Simulation summary

At the PBE0-D3(BJ) level, gaseous SiH3F shows a permanent dipole moment of 1.30 D, an ε_HOMO of -9.79 eV, a computed ΔE_HOMO-LUMO of 9.32 eV, a vibrational zero-point energy of 71.4 kJ mol⁻¹ and a standard molar entropy at 298 K of 239 J/(mol K).

According to transition-state theory on r2SCAN+rVV10, the reaction O-H* + HfCl4 → O-HfCl3* + HCl at a full inhibitor layer of butanethiol (bound by BuSH → C4H9S* + H*; 0.7 per nm²) on dried a-SiO2 with strained, exposed Si sites and 1.4 free OH/nm² (A = 1.45 nm², P = 10 Pa) (remark: not checked against measurements; one patch of a glass that a learned potential made; the slab has a lower form; with estimated vibrations) has a log10 of the net rate per site in s⁻¹ at 150 °C, ignoring competing reactions of 3.0, a log10 of the net rate per site in s⁻¹ at 250 °C, ignoring competing reactions of 2.4 and a log10 of the net rate per site in s⁻¹ at 350 °C, ignoring competing reactions of 1.9.

According to a collision-limit estimate on PBE0-D3(BJ), the gas-phase reaction Zr(OMe)3(OEt) → Zr(OMe)2(OEt) + OMe (remark: not checked against measurements) has a log10 of the upper-bound first-order rate constant (s⁻¹) in the high-pressure limit at 200 °C of -29.6, a log10 of the upper-bound first-order rate constant (s⁻¹) in the high-pressure limit at 300 °C of -20.9 and a log10 of the upper-bound first-order rate constant (s⁻¹) in the high-pressure limit at 400 °C of -14.8.

According to rev-vdW-DF2, the reaction MoO2Cl2(g) + 5 SiH2I2(g) → MoSi2(s) + SiCl2(g) + 2 SiO(g) + 5 H2(g) + 10 I(g) (remark: this method missed its lab check, putting depositions too far uphill) has an electronic contribution to the reaction energy of 19.05 eV, a Gibbs free energy of reaction at 200 °C and 1 bar partial pressure of each gas of 12.77 eV, a Gibbs free energy of reaction at 300 °C and 1 bar partial pressure of each gas of 11.50 eV and a Gibbs free energy of reaction at 400 °C and 1 bar partial pressure of each gas of 10.24 eV.

According to LAK on r2SCAN geometries, an O atom (bonded to 4 In; 2.78 Å from the defect) at interstitial H (charge -1; as H on metal; nearest metals In at 1.9 Å, In at 1.9 Å, In at 2.6 Å, In at 2.6 Å and In at 3.8 Å) in In2O3 with an amorphous structure (remark: such values missed their lab check; a learned potential made the glass; usually not the lowest form at this charge) has a nuclear quadrupole coupling constant C_Q of ¹⁷O of -2.35 MHz.

According to r2SCAN-D4/SMD//B3LYP-D4, the aqueous cleavage of the P-O bond of PO(OH)2-OSi(OH)3 (a cluster model of phosphosilicate glass) by HF with H3O⁺ (microsolvated by 3 additional H2O, c(preassociated etchant) = 1 mol/L, associative path) (remark: this method missed its lab check; the change with temperature is unreliable) has a decadic logarithm of the Eyring–Polanyi rate per bond in s⁻¹ at 80 °C with the pre-formed etchant complex at 1 mol dm⁻³ of -1.7.

According to ωB97M-V/SMD//B3LYP-D4, the aqueous cleavage of the Si-N bond of SiF3-NHSiH3 (a cluster model of silicon nitride) by HF with HCl (3 further explicit waters, etchant at 1 mol/L, its parts already together, associative path) (remark: this method missed its lab check) has an electronic energy of the pre-reaction complex with respect to the separated reactants of -31.0 kJ mol⁻¹, an electronic energy of transition state 1 (silicon–fluorine bond formation) referenced to the infinitely separated reactants of -26.0 kJ mol⁻¹, an electronic energy of intermediate 1 (adduct) referenced to the infinitely separated reactants of -63.9 kJ mol⁻¹, an electronic energy ΔE of the second TS (transfer of H) measured from the separated reactants of -58.9 kJ mol⁻¹, an E_elec rel. to isolated reactants (2nd intermediate, adduct) of -101.3 kJ mol⁻¹ and an electronic energy of the third transition state relative to the separated reactants (Si-O forms and H transfer) of -95.0 kJ/mol.

At the r2SCAN+rVV10 level, an inhibitor layer of butanethiol (bound by BuSH + OH* → C4H9S* + H2O) on model native oxide of Cu: Cu2O(100), bridging OH coverage 5.6 per nm² (inhibitor coverage 0.7 nm⁻² (molecules), 1.43 nm² cell) shows a fractional coverage based on van der Waals radii of 0.22, a diameter of the largest pinhole in the layer of 9.3 angstrom and a mean height of the topmost atoms of the molecules above the surface of 4.3 angstrom.

According to scalar-relativistic ωB97M-V, an isolated H⁰–Se⁰ atom pair (zero of energy at infinitely separated atoms, lowest electronic state obtained) (remark: not checked against measurements) has a pair interaction energy at an interatomic distance of 0.05 Å of 6615.0 eV, a pair interaction energy at an interatomic distance of 0.07 Å of 4147.8 eV, a pair interaction energy at an interatomic distance of 0.1 Å of 2435.9 eV, a pair interaction energy at an interatomic distance of 0.125 Å of 1702.1 eV, a pair interaction energy at an interatomic distance of 0.15 Å of 1241.7 eV and a pair interaction energy at an interatomic distance of 0.2 Å of 712.4 eV.

At the B3LYP-D4/C-PCM level, TS2 for Si–C cleavage in Si(NH2)3-CH2SiH3 (SiCN cluster model) by F⁻ in water (3 further explicit waters, etchant at 1 mol/L, associative path; at this point: Si-C breaks and H transfer) shows a Si-C bond distance (bond to the leaving group) of 3.032 angstrom and an unsigned wavenumber of the imaginary mode of 172 cm⁻¹.

According to PBEsol on r2SCAN geometries, the model's 4 O atoms bonded to two Al in the amorphous Al2O3 in a stack of amorphous Al2O3 between Mo(110) electrodes (remark: atoms' shifts narrowly missed their lab check; one small model of the interface; the stack has a lower, rebuilt form; the shift's zero is unsure by a few tenths of an eV) has an average initial-state contribution to the O 1s binding-energy shift, measured from the mean line 3 to 5.5 Å into the amorphous Al2O3 from the metal of -0.92 eV, a min. initial-state O 1s BE shift vs. the mean BE in a-Al2O3, 3–5.5 Å from the metal of -1.21 eV and an O 1s ΔBE (initial state, max) vs. the a-Al2O3 average at 3–5.5 Å from the metal of -0.48 eV.

At the LAK on r2SCAN geometries level, an O atom (bonded to 2 In and 1 Ga; 3.28 Å from the defect) at interstitial H (charge +1; as a hydroxyl; nearest metals Ga at 2.4 Å, In at 2.5 Å, Zn at 2.8 Å, Ga at 2.9 Å and In at 3.4 Å) in amorphous indium gallium zinc oxide with an atomic ratio of In:Ga:Zn = 2:2:1 (remark: such values missed their lab check; a learned potential made the glass; the sign means little, as η is near 1) shows a nuclear quadrupole coupling constant C_Q of ¹⁷O of -4.14 MHz.